Simulation summary

AcScO3 in #167 was studied in r²SCAN, where its formation enthalpy equals -3.82 eV/atom.

ThRhBC in #129 was studied in r²SCAN, where its formation enthalpy equals -0.74 eV/atom.

TmAgO2 in R-3m was studied in r²SCAN, where its formation enthalpy equals -2.57 eV/atom.

RbIn(OH)4 in #82 was studied in r²SCAN, where its formation enthalpy equals -1.31 eV/atom.

Within r²SCAN, Nowotny chimney-ladder Rh17Ge22 is found to have a formation enthalpy of -0.47 eV/atom.

Within r2SCAN+rVV10, LiTh4Sb2Te3 in #164 is found to have a formation enthalpy of -1.19 eV/atom.

Within r²SCAN, BaIr2Sn2 in I4/mmm is found to have a formation enthalpy of -0.47 eV/atom.

Within r²SCAN, CaCu5-type EuCu5 is found to have a formation enthalpy of -0.11 eV/atom.

MnNiP in #62 was studied in r²SCAN, where its formation enthalpy equals -0.64 eV/atom.

Within r²SCAN, RbKBi2O6 in #146 is found to have a formation enthalpy of -1.27 eV/atom.

Within r2SCAN+rVV10, HgTi(AsO4)2 in C2/m is found to have a formation enthalpy of -1.72 eV/atom.

CdUO4 in R-3m was studied in r2SCAN+rVV10, where its formation enthalpy equals -2.68 eV/atom.